reactant-complex minimum on the gas-phase potential energy surface for the protolysis Ga(CH3)3 + HN(CH3)2 → Ga(N(CH3)2)(CH3)2 + CH4, multiplicity = 1 by PBE0-D3(BJ)//ωB97X-D3(BJ) (remark: not checked against measurements) -> ΔH_298 with respect to the isolated reactants -86.2 kJ/mol
a-InGaZnO (In:Ga:Zn = 1:3:2), O atom (bonded to 2 Ga and 1 Zn; 2.78 Å from the defect) at an O vacancy holding two H (charge +2; as one H on metal and a hydroxyl; the missing O was bonded to 1 Ga and 3 Zn; nearest metals Zn at 1.8 Å, Zn at 1.9 Å, Ga at 2.2 Å, Zn at 2.9 Å and Ga at 3.3 Å) by LAK on r²SCAN geometries (remark: such values missed their lab check; a learned potential made the glass) -> ¹⁷O quadrupole coupling C_Q (eQV_zz/h) 5.76 MHz
amorphous In-Ga oxide (In:Ga = 1:5), O atom (neighbours Ga at 1.86 Å (which has 4 O), Ga at 1.90 Å (4 O), In at 2.09 Å (5 O); 2.36 Å from the defect) at an O vacancy holding one H (charge +1; as H on metal; the missing O was bonded to 1 In and 2 Ga; nearest metals Ga at 1.7 Å, In at 2.1 Å, Ga at 2.3 Å, Ga at 3.2 Å and Ga at 3.4 Å) by HSE06 ΔSCF on r²SCAN geometries (remark: not checked against measurements; a learned potential made the glass; without the cell's charged background, about 0.2 eV higher per unit of positive charge) -> O 1s core-level binding energy shift relative to the O average in the defect-free film 0.62 eV
interstitial H in amorphous In-Ga-Sn-Zn oxide (In:Ga:Sn:Zn = 2:1:1:2), S5 (145-atom structural model) by DD-PBE0 (remark: a learned potential made the glass; not checked against measurements) -> thermodynamic transition level (+1/-1) below EC (most favorable site per charge state, only hydride configurations at q = -1) -0.79 eV, thermodynamic (+1/-1) level measured downwards from the conduction band minimum, with the site optimized separately for each charge state -0.24 eV
the reaction CH3OH* → CH3O* + H* on Si/Ti-terminated C54-TiSi2(131) (axes a < b < c) by rev-vdW-DF2 (remark: this method missed its lab check) -> reaction barrier measured from the adsorbed reactant 0.45 eV, apparent activation energy relative to the gas-phase reactant -0.87 eV
interstitial metal atom, Fe, in a-SiN:H with hydrogen concentration of 20 at.%, charge state q = +3, lowest-energy site per supercell, averaged over supercells by DFT-r2SCAN (remark: this method missed its lab check; the glass is a bond-switching model; the guest binds to a flaw of the glass in some cells) -> shortest Fe–X distance (X = any atom) 1.91 angstrom
bare WC(0001), ending in W, ordered monolayer of the amine C4H11N (R-NH2 → RNH2*, R = butyl), packing density 3.9 molecules/nm², 2 per supercell by rev-vdW-DF2 (remark: this kind of calculation missed its lab check; such changes were mostly too negative) -> Φ_coated − Φ_uncoated -2.56 eV
a-InGaZnO (In:Ga:Zn = 1:2:1), O atom (bonded to 1 In, 1 Ga and 1 Zn; 3.60 Å from the defect) at an O vacancy (charge 0; the missing O was bonded to 1 In, 1 Ga and 1 Zn; nearest metals Ga at 1.7 Å, In at 1.8 Å, Zn at 1.9 Å, Ga at 3.7 Å and In at 4.0 Å) by HSE06 on r²SCAN geometries (remark: such values missed their lab check; a learned potential made the glass) -> ¹⁷O quadrupole coupling C_Q (eQV_zz/h) 5.50 MHz
interstitially incorporated C close to where the Al2O3 film meets the 4H-SiC(0001) substrate, 1.0 Å into the amorphous Al2O3 from interface 1, the Si face, (0001), of 4H-SiC against Al2O3, bonded to 1 O + 1 Si at charge +2, bonded to 1 Al + 1 H + 1 O + 1 Si at charge -2 by DFT-HSE06 (remark: one site in one model; includes a wider rearrangement of the stack; this method missed its lab check) -> effective U for charge state +1 0.48 eV
Ni3Si [Pm-3m], Au diffusion by exchange with a vacancy, substitutional on the Ni site, paired with a Ni vacancy, chemical potentials limited by the elemental phases or spontaneous vacancy formation, competing compounds neglected by DFT-r2SCAN (remark: this method missed its lab check; an upper bound; diffusion in real samples may be far faster) -> diffusion activation energy at the equilibrium vacancy concentration under Ni-rich conditions 2.50 eV, diffusion activation energy at the equilibrium vacancy concentration under Si-rich conditions 1.92 eV
SiC [P63mc], Sc replacing Si at an edge-type threading dislocation with an a-type Burgers vector, 4H crystal, dislocation running along [0001], b = 1/3⟨11-20⟩, plane of glide (1-100), energetically preferred core of those found, line coverage of one defect per 10.1 Å by DFT-r2SCAN -> nearest-neighbor distance of Sc at the dislocation core, charge state -1 2.23 angstrom, Loewdin partial charge of the scandium atom at the dislocation core, for overall defect charge -1 1.17 e, distance of the lowest-energy site from the dislocation core centre, charge state -1 1.3 angstrom, excess Voronoi volume, in the undecorated dislocation core, of the lowest-energy site for defect charge -1 27.3 %
coherently strained Ag film on bare cubic TaN(100), θ = 3 ML by r²SCAN+rVV10 (remark: includes a change of the substrate itself; a soft, vacancy-free slab, unlike the real crystal) -> net atomic charge from Bader analysis, per first-layer atom -0.18 e
initially bare rutile SnO2(110), after adsorbing 9.3 H per nm², reaction 1/2 H2(g) → H(surface), 1.29 nm² cell by rev-vdW-DF2//r²SCAN+rVV10 (remark: not checked against measurements; a rebuilt layer, which a real surface needn't reach; sensitive to the slab's thickness) -> mean reaction energy between zero coverage and this coverage -0.66 eV, interval-averaged reaction energy (coverage from 6.2/nm² to the current coverage) -0.36 eV
H interstitial near the interfaces of HfO2 on SiO2 on Si(110), 1.2 Å into the Si from interface 1, the upper (110) face of Si against SiO2, bonded to 1 O at charge +1, bonded to 1 Si at charge -1 by DFT-HSE06 (remark: one site in one model; its depth differs with its charge) -> net spin magnetic moment in charge state +1 0.00 μ_B, minimum bond length at the H atom (H–O bond), charge state +1 0.966 angstrom, IAO partial charge on H (charge state +1) 0.43 e
Au [Fm-3m], La on Au's site at the coherent twin boundary on (111) by r²SCAN (VASP) (remark: not checked against measurements) -> segregation energy at the site closest to the fault plane (negative = bound) -0.079 eV
otherwise H-terminated Si(110), band of the antisymmetric Ge-Cl stretch of Cl bonded to Ge (2 modes per cell) at the reacting site after the step GeCl4(g) → GeCl3* + Cl* (at two bonded surface atoms (bare Si and bare Si)), computational cell 1.3 nm² in area by rev-vdW-DF2 (remark: not checked against measurements; the product may have lower forms) -> integrated IR absorption intensity per cell, polarised along the surface normal 1.8 km/mol